r²SCAN gives an intermetallic FeCo4Ni4(110) slab (No. 139) a surface energy of 2.5 J m-2. r2SCAN+rVV10 predicts that the (110) facet of silver indium tin selenide (AgInSnSe4) (No. 82) has a surface energy of 0.6 J m-2.